Calculated properties

## NaCaSb (space group F4̄3m)
PBEsol+D3 results
CBM effective mass: 0.20 m₀

## cadmium metaborate (CdB₂O₄) (space group I4/m)
PBEsol results
CBM effective mass: 0.58 m₀

## PbTaNbV₂O₁₁ (space group R3m), (0001) biaxial strain, ε = +1%
PBEsol results
CBM effective mass: 0.89 m₀

## PbTi₂SnO₆ (space group Amm2), -1.5% [100] uniaxial strain, lateral dimensions fixed
HSE06 results
remark: doubtful
CBM effective mass: 1.25 m₀